Calculated properties

crystal, space group, functional, result
Rb4NaCe3O8, R-3m, r2SCAN+U, net spin moment 0.06 μB/atom
intermetallic LaAu₃Zn₂, Cmcm, r²SCAN, electric field gradient (EFG) Vzz at lanthanum nuclei 7.42 ×10²¹ V/m²; EFG asymmetry parameter η at the La site 0.60; magnitude of CQ(La) 37.0 MHz; frequency of the uppermost La NQR line 7.62 MHz; electric field gradient (EFG) Vzz at zinc nuclei -2.52 ×10²¹ V/m²; EFG asymmetry parameter η at the Zn site 0.72
Au₃SiBi, Pmn2₁, r²SCAN, "absorption cross section per particle volume (C_abs/V) for a small sphere immersed in water, 400 to 700 nm 12 μm²/μm³; absorption cross section per particle volume (C_abs/V) for a small sphere immersed in water, 700 to 1350 nm 3.7 μm²/μm³"
CaBO2(OH), P21/c, r²SCAN, bulk-to-shear modulus ratio 2.22; speed of sound (longitudinal) 6.92 km s⁻¹; shear sound velocity 3.67 km s⁻¹; average sound velocity 4.11 km s⁻¹; Debye temperature TD 557 K; minimum lattice thermal conductivity 1.6 W m-1 K-1
C₉H₁₁NO₃S, P2₁/m, r2SCAN+rVV10, electron occupation of the 2p subshell per nitrogen atom 3.7; occupied N 2p band centre relative to the VBM -6.36 eV; electron occupation of the 3p subshell per sulfur atom 4.4; occupied S 3p band centre relative to the VBM -1.11 eV
ZnGaCl₄ (zinc gallium chloride), P1̄, r2SCAN+rVV10, electron effective mass at 17° from the normal to the bc plane 0.71 m_e; conduction-band effective mass at 12° to the b direction 0.73 m_e; electron effective mass perpendicular to the ab plane 19 m_e
intermetallic Sc₅Co₂Sn, I4/mcm, r²SCAN, "unsigned on-site spin magnetic moment (Co, w/ SOC) 1.00 μ_B"
intermetallic RhPd₂Pt₅, Fmmm, r²SCAN, formation enthalpy -0.03 eV atom⁻¹
demicheleite-(Cl) (bismuth sulfochloride), -, r2SCAN+rVV10, mean Bader charge on bismuth atoms 1.48 e; mean Bader charge on sulfur atoms -0.81 e; mean Bader charge on chlorine atoms -0.67 e
SrCdMn₂Cl₈ (strontium cadmium manganese chloride), P2/m, r2SCAN+U+rVV10 shifted to the HSE06 gap, refractive index n for 589 nm light polarised at 44° to the c axis 1.82; refractive index at 589 nm in a direction 45° from the a axis 1.84; nb(589 nm) 1.84
intermetallic YAg₈Zn₄, I4/mmm, r²SCAN, plasma frequency 5.88 eV; rms band velocity at the Fermi level 8.25 ×10⁵ m/s; ρ0λ product 12.3 ×10⁻¹⁶ Ω m²; plasma frequency along the direction where it is lowest 5.86 eV; largest intraband plasma frequency 5.89 eV; product of resistivity and electron mean free path along the most favourable axis 12.2 ×10⁻¹⁶ Ω m²
Y3NiIr, C2/m, r²SCAN, Re εr at 633 nm wavelength -0.23; ε2 at 633 nm 18